Simulation summary

monoclinic C1 P1 Ru2 Y1 [No. 15] was studied in AM05, where its electronic DOS in a window of about ±0.4 eV centered on the Fermi energy equals 0.368 states/eV per atom. Within GGA-PBEsol, tetragonal Pt3 Zr5 [No. 115] is found to have an electronic DOS in a window of about ±0.4 eV centered on the Fermi energy of 0.794 states/eV per atom. Within BEEF-vdW, triclinic Co1 Ge5 Pd2 Sb3 [No. 1] is found to have an electronic DOS in a window of about ±0.4 eV centered on the Fermi energy of 0.393 states/eV per atom. Within HISS, the point defect Y_{Ca} in tetragonal Al4 Ca2 Ge1 Pd3 [No. 115] (substituted fraction x = 1/8) is found to have an electronic DOS in a window of about ±0.4 eV centered on the Fermi energy of 0.363 states/eV per atom. Within r²SCAN+rVV10, trigonal Nb1 S5 Te3 W3 [No. 156] is found to have an electronic DOS in a window of about ±0.4 eV centered on the Fermi energy of 0.266 states/eV per atom. Within BLYP, Zn substituting for Ag in Ba3Pd7Ag2 [C2/m] (1 in 6) is found to have an electronic DOS in a window of about ±0.4 eV centered on the Fermi energy of 0.285 states/eV per atom. Within optB88-vdW, Cr3Si-type Ti₃Pt is found to have an electronic DOS in a window of about ±0.4 eV centered on the Fermi energy of 1.251 states/eV per atom. The point defect Pt_{W} in bcc W (substituted fraction x = 1/32) was studied in DFT-LDA, where its electronic DOS in a window of about ±0.4 eV centered on the Fermi energy equals 0.538 states/eV per atom. A neutral Pt vacancy in MgScPtCu [F-43m] (32-atom cell) was studied in TASK, where its electronic DOS in a window of about ±0.4 eV centered on the Fermi energy equals 0.514 states/eV per atom. tetragonal Ag2 Mo1 Pd9 [No. 123] was studied in HSE, where its electronic DOS in a window of about ±0.4 eV centered on the Fermi energy equals 0.599 states/eV per atom. Within HSE, monoclinic C3 N2 Ti8 [No. 12] is found to have an electronic DOS in a window of about ±0.4 eV centered on the Fermi energy of 0.347 states/eV per atom. Ag substituting for Zr in ZrNi2Si2 [I4/mmm] (1 in 5) was studied in HSE, where its electronic DOS in a window of about ±0.4 eV centered on the Fermi energy equals 0.357 states/eV per atom.